First-principles data

With DFT-PBEsol, we obtain for Ca substituting for Ba in Ba2Au4Sn3Sb (C222) (1 in 6) an a-axis lattice constant of 6.738 Å, a lattice constant b of 6.761 Å, a lattice constant c of 11.18 Å, an average distance from the impurity site to the 16 nearest atoms of 3.627 Å and a relative change in volume per atom of -0.990 %. With DFT-PBEsol, we obtain for a C-on-O substitution (CO) (next to 1 Rh) in trigonal Rh₂CaBa₃O₉ (P3̄m1) (1 out of 18) a near-Fermi-level density of states (DOS, window half-width ≈ 0.4 eV) of 0.420 states/eV per atom, a spin polarization around the Fermi energy of -35.97 %, a total spin moment per cell of 5.985 μB and a maximum local spin moment of 0.975 μB. With DFT (r2SCAN), we obtain for a Nb-on-Sc substitution (NbSc) in rhombohedral Al₃MoSc₂ (R3̄m) (1 out of 16) an a-axis lattice constant of 5.340 Å, a lattice constant c of 13.05 Å, an average distance from the impurity site to the 16 nearest atoms of 3.129 Å and a relative change in volume per atom of -0.722 %. With DFT-PBEsol, we obtain for a (110)-oriented slab of Pd₂ZrLa (around 7 Å in thickness, indices relative to the ordered structure's axes) (remark: doubtful) a near-Fermi-level density of states (DOS, window half-width ≈ 0.2 eV) of 0.805 states/eV per atom. Calculations on boron replacing zinc (site 1 of 2) in MgZnO₂ (Pmma) (site fraction 1/8) with DFT (r2SCAN) yield an a-axis lattice constant of 8.104 Å, a lattice constant b of 3.070 Å, a lattice constant c of 6.272 Å, an average distance from the impurity site to the 6 nearest atoms of 1.885 Å and a relative change in volume per atom of 2.596 %. Calculations on a (110) slab of tetragonal Cu₅Pd₄ (I4/mmm) (11.3-Å-thick slab) with r2SCAN+rVV10 yield a γ_surf of 2.02 J/m². With DFT (r2SCAN), we obtain for orthorhombic RuTa₂Sc (Immm) a near-Fermi-level density of states (DOS, window half-width ≈ 0.2 eV) of 0.730 states/eV per atom and an avg. Fermi velocity v_F of 3.934 10⁵ m/s. With DFT-PBEsol, we obtain for a neutral Pd vacancy (8-fold site) in Sr3Pd4Bi2Sb2 (P-3m1) (44-atom cell) an average outward relaxation of the first-neighbor shell around the defect of 0.000 Å and a largest displacement of a host atom of 0.704 Å.